Simulation summary

When BeSnAs$_{2}$(11$\bar{2}$0) surface (#160) (thickness t = 5.9 Å) is calculated with DFT (LDA), the surface formation energy is 0.83 J/m2.
When MoSi$_{3}$C$_{4}$(11$\bar{2}$0) surface (#156) (thickness t = 6.2 Å) is calculated with r2SCAN+rVV10 (remark: doubtful: it includes the strain energy of another functional's geometry), the surface formation energy is 2.65 J/m2.
When Cu$_{2}$InGaO$_{4}$(11$\bar{2}$0) surface (#164) (thickness t = 4.8 Å) is calculated with DFT-PBE, the surface formation energy is 0.78 J/m2.
We ran DFT-PBEsol on B2 CoFe(110) surface (thickness t = 15.8 Å) and found that its surface formation energy is 2.65 J/m2.
When MgZnSe$_{2}$(10$\bar{1}$0) surface (#186) (thickness t = 3.6 Å) is calculated with DFT-PBE, the surface formation energy is 0.28 J/m2.
We ran DFT-PBEsol on the (11-20) surface of GaAl3N3P (P3m1) (4.9 Å film) (remark: doubtful: it includes the strain energy of another functional's geometry) and found that its surface formation energy is 1.31 J/m2.
We ran MACE-MPA-0 (machine-learned potential) on TiNbB$_{2}$(010) surface (#38) (thickness t = 4.9 Å) and found that its surface formation energy is 3.27 J/m2.
We ran SevenNet-l3i5 (machine-learned potential) on AuZn(10$\bar{1}$0) surface (#194) (thickness t = 6.8 Å) and found that its surface formation energy is 0.50 J/m2.
We ran PET-OMAD-S+D3(BJ) (machine-learned potential) on the (0001) surface of β-Ge3N4 (P63/m) (4.7 Å film) and found that its surface formation energy is 2.45 J/m2.
We ran DFT-PBEsol on O3-NaRhO$_{2}$(11$\bar{2}$0) surface (thickness t = 9.4 Å) and found that its surface formation energy is 1.92 J/m2.
When Ga$_{2}$AlSb$_{3}$(11$\bar{2}$0) surface (#156) (thickness t = 8.8 Å) is calculated with PET-MAD-S 1.6 (machine-learned potential), the surface formation energy is 0.60 J/m2.
When NaInSe$_{2}$(11$\bar{2}$0) surface (#166) (thickness t = 4.0 Å) is calculated with DFT (LDA) (remark: doubtful: it includes the strain energy of another functional's geometry), the surface formation energy is 0.38 J/m2.
We ran PET-OMAD-S (machine-learned potential) on the (110) surface of GeAlAsSe (P4/mmm) (10.9 Å film) and found that its surface formation energy is 0.29 J/m2.
When BaRu$_{2}$P$_{2}$(101) surface (#139) (thickness t = 7.6 Å) is calculated with DFT-PBEsol, the surface formation energy is 1.64 J/m2.
We ran DFT-PBEsol on CuBiS$_{2}$(010) surface (#62) (thickness t = 9.7 Å) and found that its surface formation energy is 0.41 J/m2.
When MoGe(10$\bar{1}$0) surface (#191) (thickness t = 10.9 Å) is calculated with DFT-PBEsol (remark: doubtful: it includes the strain energy of another functional's geometry), the surface formation energy is 1.96 J/m2.
When PdSeS(100) surface (#29) (thickness t = 11.4 Å) is calculated with DFT-PBE (remark: doubtful: it includes the strain energy of another functional's geometry), the surface formation energy is 0.62 J/m2.
We ran DFT-PBEsol on the (100) surface of HfO2 (P42/nmc) (9.0 Å film) (remark: doubtful: it includes the strain energy of another functional's geometry) and found that its surface formation energy is 1.63 J/m2.
We ran DFT-PBE on rock-salt TaC(001) surface (#225) (thickness t = 4.5 Å) (remark: doubtful: it includes the strain energy of another functional's geometry) and found that its surface formation energy is 1.68 J/m2. Measurements on TaC (phase not stated) find a mean surface energy of 1.29 J/m² (1373 K).
We ran DFT-PBE on Cd$_{3}$Zn$_{2}$S$_{2}$Se$_{3}$(010) surface (#8) (thickness t = 8.3 Å) and found that its surface formation energy is 0.29 J/m2.
When GeCSi$_{4}$(110) surface (#2) (thickness t = 9.2 Å) is calculated with DFT-PBE, the surface formation energy is 1.83 J/m2.
When KAgBr$_{2}$(10$\bar{1}$0) surface (#164) (thickness t = 14.7 Å) is calculated with PBE+D3 (remark: doubtful: it includes the strain energy of another functional's geometry), the surface formation energy is 0.25 J/m2.
We ran DFT-PBEsol on Ga$_{2}$Al$_{3}$Sb$_{5}$(100) surface (#44) (thickness t = 8.7 Å) and found that its surface formation energy is 0.61 J/m2.
When FePt$_{2}$Ni(110) surface (#123) (thickness t = 5.8 Å) is calculated with EAM (force field), the surface formation energy is 2.57 J/m2.